{"compound": "CaZnP", "space_group": "C2/m", "method": "GGA-PBEsol", "remark": "doubtful", "conduction-band effective mass [mₑ]": 0.44}
{"compound": "Li2Ga2Se3S", "space_group": "C2", "method": "GGA-PBEsol", "conduction-band effective mass [mₑ]": 0.25}
{"compound": "BaSrYAsO6", "space_group": "F-43m", "method": "r²SCAN", "conduction-band effective mass [mₑ]": 0.51}
{"compound": "CdHg2ZnTe4", "space_group": "P3m1", "method": "r²SCAN", "remark": "doubtful: the gap is so narrow that the bands may be inverted", "conduction-band effective mass [mₑ]": 0.03}
{"compound": "YScIn2N4", "space_group": "C2/m", "method": "SOGGA", "conduction-band effective mass [mₑ]": 0.19}
{"compound": "Sr3Sc2Cu2O5Se2", "space_group": "I4/mmm", "method": "GGA-PBEsol", "conduction-band effective mass [mₑ]": 0.29}
{"compound": "RbKNaP", "space_group": "P63mc", "method": "MS-PBEl", "conduction-band effective mass [mₑ]": 0.17}
{"compound": "CdZn4S2Te3", "space_group": "R3m", "method": "rVV10+U", "conduction-band effective mass [mₑ]": 0.09}